Simulation summary

With r2SCAN+rVV10, we obtain for Hg3Tl2Se4 (C2/c) an incompressibility of 27 GPa.
With r2SCAN+U, we obtain for FeBi2NaO6 (R3) an incompressibility of 109 GPa.
Calculations on Zn7MoSm16Sb32 (I-42m) with r2SCAN+rVV10 yield an incompressibility of 65 GPa.
With r2SCAN, we obtain for Sc3P2Te (P63/mmc) an incompressibility of 91 GPa.
Measurements on Ni (Fm-3m) find a bulk modulus of 177 GPa (fcc). With r2SCAN, we obtain for nickel an incompressibility of 219 GPa.
With r2SCAN, we obtain for CdAuSb (F-43m) an incompressibility of 81 GPa.
Calculations on Pr3P2Se (P-3m1) with r2SCAN yield an incompressibility of 78 GPa.
Calculations on Sc5GeTe4 (I4/m) with PBEsol yield an incompressibility of 70 GPa.
With r2SCAN, we obtain for NbW5 (Cmmm) an incompressibility of 294 GPa.
With r2SCAN+rVV10, we obtain for Sn2NbTi3C2 (P3m1) an incompressibility of 158 GPa.
With r2SCAN, we obtain for HgAg2Ca6 (Immm) an incompressibility of 28 GPa.
Calculations on strontium lutetium oxide (Pnma) with r2SCAN yield an incompressibility of 136 GPa.
Calculations on Na3SF (Pnma) with r2SCAN+rVV10 yield an incompressibility of 35 GPa.
Calculations on Y2ZrO5 (Pnma) with r2SCAN yield an incompressibility of 159 GPa.
With r2SCAN, we obtain for orthorhombic perovskite RhSmO3 an incompressibility of 205 GPa.
Calculations on MoYC2 (Pnma) with PBEsol yield an incompressibility of 213 GPa.